DFT results

formula & space group & case & theory & remark & result & experiment \\
\hline
Zn$_3$CdO$_4$ & P$\bar{4}$3m, cubic & - & MACE-MPA-0 (machine-learned potential) & - & B$_0$ 116 GPa & - \\
InGaS$_2$ & R3m, rhombohedral & two-dimensional (2D) nanosheet, number of layers: 3 & PBE+D3(BJ) & - & average distance from each atom to its closest neighbor 2.446 Å; thickness t measured between outermost atomic centres 20.70 Å; mean layer spacing 7.880 Å & - \\
Co & - & (111)-oriented film, ~8 Å thick, outermost Co replaced by Ni & PBE+rVV10L & - & total magnetic moment per atom 1.17 μB per atom & - \\
InGa$_2$Al$_2$As$_5$(010) surface & Cm, monoclinic & 4.1 Å thick layer & PBE+D3(BJ) & doubtful: it includes the strain energy of another functional's geometry & surface formation energy 0.68 J m-2 & - \\
Be$_3$ZnS$_2$Te$_2$(11$\bar{2}$0) surface & R3m, rhombohedral & 7.7 Å thick layer & vdW-DF-cx & doubtful: it includes the strain energy of another functional's geometry & surface formation energy 0.61 J m-2 & - \\
Y$_2$Sc$_4$InGaN$_8$ & Pm, monoclinic & - & revPBE & doubtful: it includes the strain energy of another functional's geometry & E$_f$ -1.13 eV/atom & - \\
δ′-Ti$_2$N(110) surface & - & 4.4 Å thick layer & DFT (PBEsol) & - & mean density of states in a window of roughly ±0.2 eV centred on E$_F$ 1.253 states/eV per atom & - \\
ZnTe(110) surface & - & 8.7 Å thick layer & HSE06@PBE & - & calculated energy gap 2.53 eV & bulk ZnTe (cubic, F-43m): band gap 2.26 eV (300 K) \\
IrNi$_3$(11$\bar{2}$0) surface & R$\bar{3}$m, rhombohedral & 7.8 Å thick layer & optB88-vdW & - & mean density of states in a window of roughly ±0.2 eV centred on E$_F$ 1.826 states/eV per atom; electron spin polarization in an energy window around E$_F$ -45.29 %; largest atomic spin magnetic moment 0.775 μ_B & - \\
ZrTa$_5$C$_6$(100) surface & C2/m, monoclinic & 4.8 Å thick layer & DFT (PBE) & - & surface formation energy 3.61 J m-2 & - \\
FePt(11$\bar{2}$0) surface & R$\bar{3}$m, rhombohedral & 4.0 Å thick layer & DFT (PBEsol) & - & total magnetic moment per atom 1.72 μB per atom & - \\
NaLiAu$_2$Ge$_2$ & Imm2, orthorhombic & neutral Li antisite on the Na site ($\mathrm{Li_{Na}}$), supercell size: 24 atoms & DFT (r2SCAN) & - & mean density of states in a window of roughly ±0.4 eV centred on E$_F$ 0.250 states/eV per atom & - \\